{"formula": "Pd4AuAl", "sg": "Cmmm", "xc": "r²SCAN", "small-sphere absorption in water over the 400–700 nm range [μm²/μm³]": 19, "small-sphere absorption in water over the 700–1350 nm range [μm²/μm³]": 4.8}
{"formula": "Sr2ZrTaO6", "sg": "C2/m, no. 12", "xc": "r²SCAN", "small-sphere absorption in water over the 400–700 nm range [μm²/μm³]": 3.2, "small-sphere absorption in water over the 700–1350 nm range [μm²/μm³]": 37}
{"formula": "Y3Ru3Zn8", "sg": "Immm", "xc": "r²SCAN", "small-sphere absorption in water over the 400–700 nm range [μm²/μm³]": 19, "small-sphere absorption in water over the 700–1350 nm range [μm²/μm³]": 3.9}
{"formula": "Sc2AgAl9", "sg": "P4/mmm, no. 123", "xc": "r²SCAN", "small-sphere absorption in water over the 400–700 nm range [μm²/μm³]": 9.0, "small-sphere absorption in water over the 700–1350 nm range [μm²/μm³]": 3.1}
{"formula": "CaLa5Ag6", "sg": "Cmmm, no. 65", "xc": "r²SCAN", "small-sphere absorption in water over the 400–700 nm range [μm²/μm³]": 29, "small-sphere absorption in water over the 700–1350 nm range [μm²/μm³]": 8.3}
{"formula": "La2Pd4Zn3In", "sg": "P-4m2, no. 115", "xc": "r²SCAN", "small-sphere absorption in water over the 400–700 nm range [μm²/μm³]": 25, "small-sphere absorption in water over the 700–1350 nm range [μm²/μm³]": 4.8}
{"formula": "Sr2RhIrGa4", "sg": "Amm2, no. 38", "xc": "r²SCAN", "small-sphere absorption in water over the 400–700 nm range [μm²/μm³]": 28, "small-sphere absorption in water over the 700–1350 nm range [μm²/μm³]": 5.7}
{"formula": "CaYCu2Ge2", "sg": "P-3m1, no. 164", "xc": "r²SCAN", "small-sphere absorption in water over the 400–700 nm range [μm²/μm³]": 30, "small-sphere absorption in water over the 700–1350 nm range [μm²/μm³]": 5.4}
{"formula": "ZrMnAl2", "sg": "Cmcm", "xc": "r²SCAN", "small-sphere absorption in water over the 400–700 nm range [μm²/μm³]": 14, "small-sphere absorption in water over the 700–1350 nm range [μm²/μm³]": 4.1}
{"formula": "Co2AlGe2", "sg": "P-3m1, no. 164", "xc": "r²SCAN", "small-sphere absorption in water over the 400–700 nm range [μm²/μm³]": 15, "small-sphere absorption in water over the 700–1350 nm range [μm²/μm³]": 6.1}
{"formula": "Mg3Rh3Sn", "sg": "R-3m, no. 166", "xc": "r²SCAN", "small-sphere absorption in water over the 400–700 nm range [μm²/μm³]": 20, "small-sphere absorption in water over the 700–1350 nm range [μm²/μm³]": 4.3}
{"formula": "Mg3Rh2Au", "sg": "Cmmm, no. 65", "xc": "r²SCAN", "small-sphere absorption in water over the 400–700 nm range [μm²/μm³]": 21, "small-sphere absorption in water over the 700–1350 nm range [μm²/μm³]": 4.7}
{"formula": "Sc2PtSn2", "sg": "C2/m", "xc": "r²SCAN", "small-sphere absorption in water over the 400–700 nm range [μm²/μm³]": 14, "small-sphere absorption in water over the 700–1350 nm range [μm²/μm³]": 5.3}
{"formula": "FeRh4Zn2Sn", "sg": "P4/mmm, no. 123", "xc": "r²SCAN", "small-sphere absorption in water over the 400–700 nm range [μm²/μm³]": 12, "small-sphere absorption in water over the 700–1350 nm range [μm²/μm³]": 4.8}
{"formula": "AuSb2P", "sg": "Cm, no. 8", "xc": "r²SCAN", "small-sphere absorption in water over the 400–700 nm range [μm²/μm³]": 9.6, "small-sphere absorption in water over the 700–1350 nm range [μm²/μm³]": 3.7}
{"formula": "Sc2Pd4Zn3", "sg": "C2/m, no. 12", "xc": "r²SCAN", "small-sphere absorption in water over the 400–700 nm range [μm²/μm³]": 20, "small-sphere absorption in water over the 700–1350 nm range [μm²/μm³]": 4.4}
{"formula": "Rh4ZnB3", "sg": "Pmmm, no. 47", "xc": "r²SCAN", "small-sphere absorption in water over the 400–700 nm range [μm²/μm³]": 16, "small-sphere absorption in water over the 700–1350 nm range [μm²/μm³]": 7.0}
{"formula": "NbNi5", "sg": "F-43m, no. 216", "xc": "r²SCAN", "small-sphere absorption in water over the 400–700 nm range [μm²/μm³]": 11, "small-sphere absorption in water over the 700–1350 nm range [μm²/μm³]": 2.8}
{"formula": "Y2Ni4Al5", "sg": "Fmmm, no. 69", "xc": "r²SCAN", "small-sphere absorption in water over the 400–700 nm range [μm²/μm³]": 16, "small-sphere absorption in water over the 700–1350 nm range [μm²/μm³]": 6.1}
{"formula": "La2IrZnC", "sg": "P4/mmm, no. 123", "xc": "r²SCAN", "small-sphere absorption in water over the 400–700 nm range [μm²/μm³]": 25, "small-sphere absorption in water over the 700–1350 nm range [μm²/μm³]": 6.3}
{"formula": "BaHf3N4", "sg": "P6_3/mmc, no. 194", "xc": "r²SCAN", "small-sphere absorption in water over the 400–700 nm range [μm²/μm³]": 33, "small-sphere absorption in water over the 700–1350 nm range [μm²/μm³]": 8.0}
{"formula": "La2Pt2Au", "sg": "P4/mbm, no. 127", "xc": "r²SCAN", "small-sphere absorption in water over the 400–700 nm range [μm²/μm³]": 17, "small-sphere absorption in water over the 700–1350 nm range [μm²/μm³]": 7.0}
{"formula": "Ti3Ni2Si3", "sg": "Cmcm", "xc": "r²SCAN", "small-sphere absorption in water over the 400–700 nm range [μm²/μm³]": 14, "small-sphere absorption in water over the 700–1350 nm range [μm²/μm³]": 5.3}
{"formula": "Gd4BC2Br3", "sg": "P2_1/m, no. 11", "xc": "r²SCAN", "small-sphere absorption in water over the 400–700 nm range [μm²/μm³]": 12, "small-sphere absorption in water over the 700–1350 nm range [μm²/μm³]": 7.3}
{"formula": "Hf3Zr3RhBi2", "sg": "P-62m, no. 189", "xc": "r²SCAN", "small-sphere absorption in water over the 400–700 nm range [μm²/μm³]": 15, "small-sphere absorption in water over the 700–1350 nm range [μm²/μm³]": 4.3}
{"formula": "CeIrSi3", "sg": "I4mm, no. 107", "xc": "r²SCAN", "small-sphere absorption in water over the 400–700 nm range [μm²/μm³]": 12, "small-sphere absorption in water over the 700–1350 nm range [μm²/μm³]": 4.1}
{"formula": "Ta3Nb4Zn", "sg": "P4/mmm, no. 123", "xc": "r²SCAN", "small-sphere absorption in water over the 400–700 nm range [μm²/μm³]": 15, "small-sphere absorption in water over the 700–1350 nm range [μm²/μm³]": 4.0}
{"formula": "Sc3Hf2ZrN6", "sg": "C2/m, no. 12", "xc": "r²SCAN", "small-sphere absorption in water over the 400–700 nm range [μm²/μm³]": 44, "small-sphere absorption in water over the 700–1350 nm range [μm²/μm³]": 2.8}
{"formula": "Au7Zn2", "sg": "P-3m1, no. 164", "xc": "r²SCAN", "small-sphere absorption in water over the 400–700 nm range [μm²/μm³]": 30, "small-sphere absorption in water over the 700–1350 nm range [μm²/μm³]": 1.0}
{"formula": "Li3Ni4Ge4", "sg": "I-43m", "xc": "r²SCAN", "small-sphere absorption in water over the 400–700 nm range [μm²/μm³]": 17, "small-sphere absorption in water over the 700–1350 nm range [μm²/μm³]": 8.0}
{"formula": "MgZr12Al3", "sg": "P4/mmm, no. 123", "xc": "r²SCAN", "small-sphere absorption in water over the 400–700 nm range [μm²/μm³]": 14, "small-sphere absorption in water over the 700–1350 nm range [μm²/μm³]": 4.2}
{"formula": "Mg2Pd4Ga3", "sg": "C2/m", "xc": "r²SCAN", "small-sphere absorption in water over the 400–700 nm range [μm²/μm³]": 29, "small-sphere absorption in water over the 700–1350 nm range [μm²/μm³]": 4.0}